Relaxed structures from a DFT study of MoO2I adsorbed on Mo/Si-terminated tetragonal MoSi2(110)

They can include metastable forms and reference structures, such as a clean host or a free molecule. Learned potentials proposed many of the starting structures, and made any amorphous part.

A slab (IMo29O2Si56), relaxed in rev-vdW-DF2 with the first 42 atoms held:
88
Lattice="12.0174 0 0 -6.0044 10.4182 0 0 0 22.5" pbc="T T F"
Si 10.746 0.245 6
Mo 8.155 0.744 6
Si 5.564 1.243 6
Si 3.021 1.733 6
Mo 0.43 2.232 6
Si 9.857 2.732 6
Si 7.314 3.222 6
Mo 4.723 3.721 6
Si 2.132 4.22 6
Si -0.411 4.71 6
Mo -3.002 5.209 6
Si 6.424 5.708 6
Si 3.881 6.198 6
Mo 1.29 6.697 6
Si -1.301 7.197 6
Si -3.844 7.686 6
Mo 5.583 8.186 6
Si 2.992 8.685 6
Si 0.449 9.175 6
Mo -2.142 9.674 6
Si -4.733 10.173 6
Mo 0 0 8.274
Si 9.426 0.499 8.274
Si 6.884 0.989 8.274
Mo 4.293 1.488 8.274
Si 1.702 1.988 8.274
Si -0.841 2.477 8.274
Mo 8.585 2.977 8.274
Si 5.994 3.476 8.274
Si 3.451 3.966 8.274
Mo 0.86 4.465 8.274
Si -1.731 4.964 8.274
Si 7.744 5.454 8.274
Mo 5.153 5.953 8.274
Si 2.562 6.452 8.274
Si 0.019 6.942 8.274
Mo -2.572 7.441 8.274
Si 6.854 7.941 8.274
Si 4.312 8.431 8.274
Mo 1.721 8.93 8.274
Si -0.871 9.429 8.274
Si -3.413 9.919 8.274
Mo 8.154 0.754 10.525
Mo 0.434 2.24 10.518
Mo 4.725 3.722 10.518
Si -0.387 4.707 10.525
Si 6.407 5.714 10.535
Mo 1.29 6.69 10.517
Mo 5.579 8.188 10.518
Mo -2.148 9.664 10.523
Si 10.737 0.245 10.566
Si 5.565 1.241 10.568
Si 3.018 1.734 10.569
Si 9.854 2.721 10.57
Si 7.313 3.206 10.602
Si 2.159 4.215 10.562
Mo 9.007 5.213 10.562
Si 3.873 6.203 10.574
Si -1.298 7.208 10.57
Si -3.841 7.703 10.598
Si 2.989 8.684 10.563
Si 0.442 9.177 10.563
Si -4.733 10.178 10.568
Mo 11.998 0.018 12.709
Mo 4.284 1.478 12.71
Mo 0.85 4.47 12.715
Si -1.633 4.951 12.701
Si 7.634 5.476 12.75
Mo 5.163 5.96 12.713
Mo 1.706 8.924 12.702
Si 9.384 0.477 12.827
Si 6.902 0.972 12.836
Si 1.684 1.988 12.843
Si -0.799 2.46 12.798
Si 5.914 3.453 12.837
Si 2.544 6.46 12.842
Si 0.067 6.953 12.803
Si 6.795 7.998 12.826
Si 4.308 8.425 12.834
Si -0.907 9.457 12.821
Si -3.407 9.931 12.831
Mo 8.567 2.979 12.898
Si 3.463 3.975 12.854
Mo -2.593 7.451 12.894
Mo -2.874 5.189 14.729
O 8.265 3.561 14.876
O -3.084 7.026 14.875
I -0.159 4.652 15.53

A slab (IMo29O2Si56), relaxed in rev-vdW-DF2 with the first 42 atoms held:
88
Lattice="12.0174 0 0 -6.0044 10.4182 0 0 0 22.5" pbc="T T F"
Si 10.746 0.245 6
Mo 8.155 0.744 6
Si 5.564 1.243 6
Si 3.021 1.733 6
Mo 0.43 2.232 6
Si 9.857 2.732 6
Si 7.314 3.222 6
Mo 4.723 3.721 6
Si 2.132 4.22 6
Si -0.411 4.71 6
Mo -3.002 5.209 6
Si 6.424 5.708 6
Si 3.881 6.198 6
Mo 1.29 6.697 6
Si -1.301 7.197 6
Si -3.844 7.686 6
Mo 5.583 8.186 6
Si 2.992 8.685 6
Si 0.449 9.175 6
Mo -2.142 9.674 6
Si -4.733 10.173 6
Mo 0 0 8.274
Si 9.426 0.499 8.274
Si 6.884 0.989 8.274
Mo 4.293 1.488 8.274
Si 1.702 1.988 8.274
Si -0.841 2.477 8.274
Mo 8.585 2.977 8.274
Si 5.994 3.476 8.274
Si 3.451 3.966 8.274
Mo 0.86 4.465 8.274
Si -1.731 4.964 8.274
Si 7.744 5.454 8.274
Mo 5.153 5.953 8.274
Si 2.562 6.452 8.274
Si 0.019 6.942 8.274
Mo -2.572 7.441 8.274
Si 6.854 7.941 8.274
Si 4.312 8.431 8.274
Mo 1.721 8.93 8.274
Si -0.871 9.429 8.274
Si -3.413 9.919 8.274
Mo 8.156 0.75 10.507
Mo 0.441 2.239 10.523
Mo 4.721 3.73 10.514
Mo -3.004 5.221 10.535
Mo 5.584 8.183 10.511
Mo -2.149 9.658 10.527
Si 10.749 0.238 10.56
Si 5.566 1.249 10.559
Si 3.021 1.733 10.562
Si 9.854 2.704 10.555
Si 7.296 3.216 10.559
Si 2.139 4.216 10.594
Si -0.388 4.704 10.568
Si 6.423 5.711 10.556
Si 3.881 6.2 10.567
Mo 1.283 6.681 10.558
Si -1.309 7.196 10.617
Si -3.849 7.691 10.569
Si 2.998 8.693 10.56
Si 0.452 9.188 10.555
Si -4.724 10.173 10.567
Mo 0.017 0.001 12.709
Mo 4.291 1.495 12.705
Mo 8.568 2.941 12.722
Si -1.75 4.787 12.676
Mo 5.171 5.97 12.714
Mo 1.737 8.955 12.705
Si 9.404 0.49 12.82
Si 6.904 0.976 12.821
Si 1.701 1.983 12.834
Si -0.827 2.398 12.808
Si 5.964 3.47 12.826
Si 3.491 3.967 12.838
Si 7.708 5.435 12.799
Si 2.623 6.495 12.827
Si 0.102 7.095 12.834
Si 6.844 7.956 12.805
Si 4.354 8.45 12.831
Si -0.873 9.51 12.811
Si -3.373 9.931 12.847
Mo 0.836 4.433 12.884
Mo -2.551 7.433 12.904
Mo -0.914 5.804 14.646
O 0.725 4.955 14.879
O -2.014 7.314 14.859
I 9.202 3.665 15.493

A slab (IMo29O2Si56), relaxed in rev-vdW-DF2 with the first 42 atoms held:
88
Lattice="12.0174 0 0 -6.0044 10.4182 0 0 0 22.5" pbc="T T F"
Si 10.746 0.245 6
Mo 8.155 0.744 6
Si 5.564 1.243 6
Si 3.021 1.733 6
Mo 0.43 2.232 6
Si 9.857 2.732 6
Si 7.314 3.222 6
Mo 4.723 3.721 6
Si 2.132 4.22 6
Si -0.411 4.71 6
Mo -3.002 5.209 6
Si 6.424 5.708 6
Si 3.881 6.198 6
Mo 1.29 6.697 6
Si -1.301 7.197 6
Si -3.844 7.686 6
Mo 5.583 8.186 6
Si 2.992 8.685 6
Si 0.449 9.175 6
Mo -2.142 9.674 6
Si -4.733 10.173 6
Mo 0 0 8.274
Si 9.426 0.499 8.274
Si 6.884 0.989 8.274
Mo 4.293 1.488 8.274
Si 1.702 1.988 8.274
Si -0.841 2.477 8.274
Mo 8.585 2.977 8.274
Si 5.994 3.476 8.274
Si 3.451 3.966 8.274
Mo 0.86 4.465 8.274
Si -1.731 4.964 8.274
Si 7.744 5.454 8.274
Mo 5.153 5.953 8.274
Si 2.562 6.452 8.274
Si 0.019 6.942 8.274
Mo -2.572 7.441 8.274
Si 6.854 7.941 8.274
Si 4.312 8.431 8.274
Mo 1.721 8.93 8.274
Si -0.871 9.429 8.274
Si -3.413 9.919 8.274
Mo 8.158 0.763 10.53
Mo 0.43 2.232 10.511
Mo 4.721 3.717 10.515
Si -0.39 4.707 10.525
Mo 1.29 6.697 10.514
Mo 5.581 8.185 10.514
Mo -2.143 9.665 10.52
Si 10.74 0.243 10.57
Si 5.566 1.238 10.568
Si 3.019 1.729 10.565
Si 9.861 2.725 10.575
Si 7.308 3.217 10.595
Si 2.148 4.216 10.565
Mo 9.01 5.204 10.565
Si 6.41 5.709 10.55
Si 3.871 6.2 10.565
Si -1.29 7.206 10.585
Si -3.844 7.694 10.595
Si 2.992 8.685 10.563
Si 0.445 9.177 10.565
Si -4.734 10.171 10.559
Mo 0 0.003 12.709
Mo 4.288 1.467 12.71
Mo 0.864 4.459 12.691
Si -1.63 5.007 12.716
Mo 5.14 5.947 12.705
Mo 1.722 8.94 12.702
Si 9.398 0.483 12.834
Si 6.914 0.969 12.841
Si 1.695 1.983 12.832
Si -0.765 2.462 12.803
Si 5.903 3.465 12.827
Si 3.459 3.96 12.844
Si 7.675 5.511 12.783
Si 2.536 6.467 12.837
Mo -2.587 7.434 12.827
Si 6.787 7.963 12.838
Si 4.315 8.419 12.832
Si -0.886 9.441 12.829
Si -3.399 9.934 12.794
Mo 8.572 2.993 12.902
Si 0.084 6.955 12.854
O 8.463 3.256 14.895
Mo -2.698 4.912 14.89
O -1.034 4.694 15.316
I -3.155 7.502 15.664

A slab (IMo29O2Si56), relaxed in rev-vdW-DF2 with the first 42 atoms held:
88
Lattice="12.0174 0 0 -6.0044 10.4182 0 0 0 22.5" pbc="T T F"
Si 10.746 0.245 6
Mo 8.155 0.744 6
Si 5.564 1.243 6
Si 3.021 1.733 6
Mo 0.43 2.232 6
Si 9.857 2.732 6
Si 7.314 3.222 6
Mo 4.723 3.721 6
Si 2.132 4.22 6
Si -0.411 4.71 6
Mo -3.002 5.209 6
Si 6.424 5.708 6
Si 3.881 6.198 6
Mo 1.29 6.697 6
Si -1.301 7.197 6
Si -3.844 7.686 6
Mo 5.583 8.186 6
Si 2.992 8.685 6
Si 0.449 9.175 6
Mo -2.142 9.674 6
Si -4.733 10.173 6
Mo 0 0 8.274
Si 9.426 0.499 8.274
Si 6.884 0.989 8.274
Mo 4.293 1.488 8.274
Si 1.702 1.988 8.274
Si -0.841 2.477 8.274
Mo 8.585 2.977 8.274
Si 5.994 3.476 8.274
Si 3.451 3.966 8.274
Mo 0.86 4.465 8.274
Si -1.731 4.964 8.274
Si 7.744 5.454 8.274
Mo 5.153 5.953 8.274
Si 2.562 6.452 8.274
Si 0.019 6.942 8.274
Mo -2.572 7.441 8.274
Si 6.854 7.941 8.274
Si 4.312 8.431 8.274
Mo 1.721 8.93 8.274
Si -0.871 9.429 8.274
Si -3.413 9.919 8.274
Mo 8.158 0.745 10.518
Si 3.045 1.73 10.525
Si 9.839 2.736 10.536
Mo 4.722 3.713 10.517
Mo 9.012 5.211 10.518
Mo 1.285 6.687 10.523
Mo 5.582 8.195 10.525
Mo -2.138 9.681 10.518
Si 10.745 0.229 10.601
Si 5.591 1.238 10.562
Mo 0.422 2.236 10.562
Si 7.305 3.226 10.573
Si 2.134 4.23 10.57
Si -0.409 4.726 10.598
Si 6.421 5.707 10.563
Si 3.874 6.2 10.562
Si -1.301 7.201 10.568
Si -3.853 7.686 10.566
Si 2.993 8.682 10.568
Si 0.446 9.175 10.569
Si -4.735 10.162 10.57
Mo 4.282 1.492 12.715
Si 1.8 1.974 12.701
Mo 8.595 2.983 12.713
Mo 5.138 5.946 12.702
Mo -2.592 7.459 12.709
Mo 1.712 8.919 12.709
Si 9.346 0.475 12.837
Si -0.951 2.498 12.752
Si 5.977 3.483 12.842
Si 3.499 3.975 12.803
Si -1.79 5.02 12.826
Si 7.74 5.448 12.834
Si 2.525 6.48 12.821
Si 0.026 6.953 12.832
Si 6.812 7.917 12.828
Si 4.33 8.412 12.836
Si -0.888 9.428 12.844
Si -3.372 9.901 12.798
Mo 11.999 0.001 12.898
Si 6.895 0.998 12.854
Mo 0.839 4.473 12.894
Mo 0.558 2.211 14.728
O -0.319 0.581 14.876
O 0.35 4.048 14.876
I 3.276 1.673 15.53

A slab (IMo29O2Si56), relaxed in rev-vdW-DF2 with the first 42 atoms held:
88
Lattice="12.0174 0 0 -6.0044 10.4182 0 0 0 22.5" pbc="T T F"
Si 10.746 0.245 6
Mo 8.155 0.744 6
Si 5.564 1.243 6
Si 3.021 1.733 6
Mo 0.43 2.232 6
Si 9.857 2.732 6
Si 7.314 3.222 6
Mo 4.723 3.721 6
Si 2.132 4.22 6
Si -0.411 4.71 6
Mo -3.002 5.209 6
Si 6.424 5.708 6
Si 3.881 6.198 6
Mo 1.29 6.697 6
Si -1.301 7.197 6
Si -3.844 7.686 6
Mo 5.583 8.186 6
Si 2.992 8.685 6
Si 0.449 9.175 6
Mo -2.142 9.674 6
Si -4.733 10.173 6
Mo 0 0 8.274
Si 9.426 0.499 8.274
Si 6.884 0.989 8.274
Mo 4.293 1.488 8.274
Si 1.702 1.988 8.274
Si -0.841 2.477 8.274
Mo 8.585 2.977 8.274
Si 5.994 3.476 8.274
Si 3.451 3.966 8.274
Mo 0.86 4.465 8.274
Si -1.731 4.964 8.274
Si 7.744 5.454 8.274
Mo 5.153 5.953 8.274
Si 2.562 6.452 8.274
Si 0.019 6.942 8.274
Mo -2.572 7.441 8.274
Si 6.854 7.941 8.274
Si 4.312 8.431 8.274
Mo 1.721 8.93 8.274
Si -0.871 9.429 8.274
Si -3.413 9.919 8.274
Mo 8.157 0.73 10.502
Mo 0.433 2.239 10.498
Si 9.862 2.719 10.548
Mo 4.727 3.741 10.54
Mo 1.286 6.695 10.523
Mo 5.583 8.171 10.533
Mo -2.142 9.66 10.525
Si -4.729 10.182 10.548
Si 10.744 0.249 10.558
Si 5.566 1.237 10.557
Si 3.022 1.742 10.553
Si 7.308 3.2 10.562
Si 2.133 4.22 10.569
Si -0.416 4.711 10.568
Mo -3.001 5.227 10.555
Si 6.425 5.711 10.577
Si 3.88 6.198 10.591
Si -1.301 7.2 10.582
Si -3.836 7.685 10.604
Si 2.99 8.679 10.56
Si 0.444 9.176 10.569
Mo 0.011 0.017 12.699
Mo 4.284 1.487 12.694
Mo 8.599 2.918 12.69
Mo 0.848 4.468 12.712
Mo 1.721 8.921 12.711
Si 9.414 0.478 12.811
Si 6.898 0.958 12.815
Si 1.686 2.014 12.805
Si -0.822 2.464 12.802
Si 3.467 3.961 12.843
Si -1.723 4.875 12.841
Si 7.693 5.267 12.779
Mo 5.169 5.951 12.841
Si 2.518 6.444 12.83
Si 0.026 6.958 12.818
Si 6.791 8.03 12.785
Si 4.306 8.473 12.812
Si -0.906 9.46 12.848
Si -3.405 10.003 12.792
Si 5.962 3.408 12.863
Mo -2.613 7.489 12.908
Mo 7.648 6.393 14.909
O -2.951 7.613 14.886
O 8.143 4.958 15.701
I 5.005 6.395 15.681
